DFT results

MnIrCoAl (110) surface [F4̄3m, cubic], 10.3 Å thin film; SevenNet-0 (machine-learned potential); specific surface energy: 1.96 J m⁻²
CaFeNiAs₂ (100) surface [I4̄m2, tetragonal], 4.0 Å thin film; WC (remark: not the ground state; doubtful: it includes the strain energy of another functional's geometry); specific surface energy: 1.18 J m⁻²
Y₄SiSe₃ (100) surface [I4/mmm, tetragonal], 14.3 Å thin film; SG4 (remark: doubtful: it includes the strain energy of another functional's geometry); specific surface energy: 0.72 J m⁻²
Cd4ZnS5 [R3m], (11-20) surface, 8.1 Å film; r²SCAN; specific surface energy: 0.43 J m⁻²
BiAlO3 [Pcca], (001) surface, 9.8 Å film; HSE; specific surface energy: 1.62 J m⁻²
YNiAl3 [Pnma], (010) surface, 8.0 Å film; r²SCAN; specific surface energy: 1.60 J m⁻²
gamma-SrRh₂As₂ (101) surface, 19.1 Å thin film; OFR2 (remark: doubtful: it includes the strain energy of another functional's geometry); specific surface energy: 0.93 J m⁻²
Sc₃PdNi₂ (110) surface [P4/mmm, tetragonal], 9.0 Å thin film; LDA (remark: doubtful: it includes the strain energy of another functional's geometry); specific surface energy: 1.48 J m⁻²
SnGe3S2Se2 [R3m], (11-20) surface, 7.8 Å film; r²SCAN (remark: doubtful: it includes the strain energy of another functional's geometry); specific surface energy: 0.10 J m⁻²
TaNb₂W₃ (110) surface [P4/mmm, tetragonal], 9.1 Å thin film; HSE (remark: doubtful: it includes the strain energy of another functional's geometry); specific surface energy: 3.06 J m⁻²
Y3PdAl5 [P-62m], (10-10) surface, 18.1 Å film; r2SCAN+SOC; specific surface energy: 1.50 J m⁻²
HfPtPd₂ (001) surface [Cmcm, orthorhombic], 6.9 Å thin film; PET-MAD-S 1.6 (machine-learned potential); specific surface energy: 1.86 J m⁻²